Calculated properties

At the DFT-r2SCAN level, Ru2WO6 in P-421m shows a density of 8.26 g/cm³, a cohesive energy of 5.76 eV/atom and a states at Fermi level of 0.239 per eV per atom. According to DFT-r2SCAN, CuSiO in P1 has a net moment of 0.00 μB/atom. At the PBEsol+DMFT at 600 K with a fixed double counting, paramagnetic level, Na2Ti2NbTe5 in Pmm2 (double counting: fixed, bands: pbesol, kelvin: 600) shows a paramagnet's gap by DMFT of 0.0 eV, a mass enhancement by DMFT of 1.76, an electronic heat capacity coefficient γ by DMFT, per formula unit of 35.4 mJ/(mol K²), a paramagnet's largest lasting local moment along one axis by DMFT of 0.78 μB and a largest instantaneous local moment along one axis by DMFT of 1.79 μB. Measurements on PdTe (P63/mmc) find a cohesive energy of 626 kJ/mol (heats of formation). Measurements on PdTe (kotulskite, nickeline type, P63/mmc) find a density of 9.18 g/cm³. At the DFT-r2SCAN level, PdTe (palladium monotelluride) in P4_2/mmc shows a density of 7.12 g/cm³, an energy above competing phases of 83 meV/atom, a cohesive energy of 3.48 eV/atom and a states at Fermi level of 0.14 per eV per atom. According to r2SCAN+rVV10, YAgTa2Te6 in P21/m has a volume of 27.1 Å³/atom. At the DFT-r2SCAN level, BaCoN in Pnma shows a net moment of 0.59 μB/atom. At the r2SCAN+rVV10 level, Y2MoO5(O2) in Cc shows a net moment of 0.00 μB/atom. At the r2SCAN+U level, GaAlTiO5 in P2/c (ISPIN = 1) shows an energy of formation of -2.89 eV/atom. At the DFT-r2SCAN level, MgTaO3 in P-3c1 shows a density of 7.80 g/cm³, an energy above competing phases of 50 meV/atom and a cohesive energy of 6.58 eV/atom. At the DFT-r2SCAN level, a Sc2BiTe(100) slab in Pbcm shows a work function of 3.44 eV. At the DFT-r2SCAN level, a (2-10) slab of Li3WO4(OH) in P-1 shows a surface energy of 0.60 J/m2. At the DFT-r2SCAN level, RhSCl in P3m1 shows a bulk modulus of 26 GPa. According to vdW-DF3-opt2, LaBiOSeS in P4/nmm has a density of 6.61 g/cm³ and an energy above competing phases of 13 meV/atom. According to DFT-r2SCAN, the (100) surface of Al2AsP in P-4m2 has a surface energy of 0.94 J/m2. When TaFe2 (P63/mmc) is measured, the formation enthalpy is -13.8 kcal/mol (298 K). According to DFT-r2SCAN, TaFe2 in Fd-3m has an energy of formation of -0.08 eV/atom. At the DFT-r2SCAN level, NaAg2Cu2Fe5Se10 in P2 shows an energy of formation of -0.43 eV/atom. At the r2SCAN+U level, perovskite BiCu3Fe4O12 shows a net moment of 0.00 μB/atom. According to AFQMC on cohesion (against r2SCAN), defect chalcopyrite zinc gallium selenide in I-4 has a correction by AFQMC to the cohesive energy of 0.07 eV per atom. At the DFT-HSE06 level, Na2BaMgI6 in Pc shows a calculated least direct gap of 4.37 eV and a calculated band gap with spin-orbit coupling of 4.05 eV. At the DFT-r2SCAN level, Ca3Sb in Pnma shows a net moment of 0.25 μB/atom. At the r2SCAN+DMFT at 600 K with a fixed double counting, paramagnetic level, Cr3Mn2 in P-42_1m shows a paramagnet's gap by DMFT of 0.0 eV, a largest instantaneous local moment along one axis by DMFT of 2.52 μB and a paramagnet's largest lasting local moment along one axis by DMFT of 1.36 μB. According to r2SCAN+rVV10, LaYIrO5 in P21 (remark: the magnetic order is undecided) has a largest atomic moment of 0.52 μB, a magnetisation of 0.12 T, a size of the spin polarisation at Fermi level of 100 % and a lead of parallel spins over the best other order of 1 meV per magnetic atom. At the DFT-r2SCAN level, Tl2InTaS5 in Pc shows a volume of 26.4 Å³/atom. According to r2SCAN+rVV10, BaTiS3 in Pna21 has a shear modulus of 30 GPa and a Young's modulus of 76 GPa. According to DFT-r2SCAN, a Tb2CdGe2(210) slab in P4/mbm has a work function of 4.09 eV. At the r2SCAN+rVV10 level, RhSiSe3Cl in Cmc2_1 shows a volume of 23.7 Å³/atom. According to DFT-r2SCAN, Co3C2 in P6_3/mmc has a volume of 11.5 Å³/atom. According to DFT-r2SCAN, CaZnSnN2 in P21/m has an energy of formation of -0.53 eV/atom. At the r2SCAN+U+rVV10 level, Co2B6O9ClF2(NO3) in P3 shows a density of 3.09 g/cm³ and an energy above competing phases of 52 meV/atom. At the DFT-r2SCAN level, a Ge2TcO6(20-21) slab in P-31m shows a surface energy of 1.62 J/m2. According to DFT-HSE06, Fe2BP in P2_1 has a calculated band gap of 0.00 eV. At the DFT-r2SCAN level, Li6Ni2CuN3 in P-3m1 shows a volume of 10.6 Å³/atom.